{"compound": "TaMo", "space_group": "Cmmm", "system": "W_Ta, 1 in 16", "method": "PBEsol", "substitutional energy [eV]": -0.04}
{"compound": "Sn3Si5C4Ge4", "space_group": "P3m1", "system": "neutral V_Ge (site 4 of 4), 48-atom cell, from the pure elements", "method": "PBEsol", "formation energy [eV]": -1.65}